First-principles data

## PbSn [P-6m2]
r2SCAN results
ρ: 7.016 g/cm3
average nearest-neighbor distance ⟨dNN⟩: 2.893 Å
cell length a: 4.766 Å
cell parameter along the c axis: 7.842 Å
mean distance between the lead site and the 4 closest atoms: 2.944 Å